Simulation summary

DFT (PBEsol) predicts that the solute Mo on the (111) surface of Ir (Fm-3m) (unreconstructed, with the B step (close-packed, with a triangular microfacet), on the vicinal (332) surface with terraces 12.5 Å wide, one Mo per 8.1 Å of step, with Mo in place of a step-edge Ir atom) has a Mo magnetic moment of 0.0 Bohr magnetons.